First-principles data

At the GGA-PBE level, Li3Ho3Bi4 in I-43d shows a volume of 24.5 Å³/atom.